formula & space group & functional & DOS at the Fermi level (SOC included) [per eV per atom] & cohesive energy Ec including the spin-orbit interaction [eV atom⁻¹] \\
\hline
orthorhombic intermetallic WRu5 & Amm2 & DFT-r2SCAN & 0.87 & 6.35 \\